DFT results

Task: estimate the r2SCAN+rVV10 result for a neutral O interstitial defect (Oᵢ) in Sc₂GeSb₂Te₇ (P3̄m1) (36-atom cell, from the pure elements).
Answer: E_f -2.88 eV

Task: estimate the r2SCAN+rVV10 result for TaI3Br (C2/m).
Answer: atomic volume 34.2 Å³ per atom

Q: What does v2-sregTM give for Ru substituting for Rh in V5RhSi2 (P-4m2) (1 in 4)?
A: The DOS near E_F (about ±0.4 eV) is 0.649 states/eV per atom.

Q: What does HSE06 give for VZr₂Hf₂N₅ (C2/m) (remark: doubtful: it includes the strain energy of another functional's geometry)?
A: The E_f is -1.72 eV/atom.

Task: estimate the HSE06 result for Pb₄STeSe₂ (P2₁/m).
Answer: theoretical band gap 0.92 eV

Q: What does HSE06 give for a neutral Se-on-Al antisite (site 1 of 2) in ZnAl2SeTe3 (P1) (35-atom cell, from the pure elements) (remark: doubtful: it includes the strain energy of another functional's geometry)?
A: The E_f is 3.46 eV.

Task: estimate the r2SCAN result for Ti₂FeKO₆ (C2/c) (remark: not the ground state).
Answer: largest local spin magnetic moment μ_spin 3.800 μ_B

Q: What does BEEF-vdW give for a substitutional Zn impurity at the Ni site (Zn_Ni) (site 4 of 4) in Ni₇Pd₃ (P6̄m2) (3.57% Zn)?
A: The DOS near E_F (about ±0.4 eV) is 1.536 states/eV per atom, the spin polarization near the Fermi level is -59.89 %, the total spin magnetic moment of the cell is 19.75 μ_B and the largest local spin magnetic moment μ_spin is 0.743 μ_B.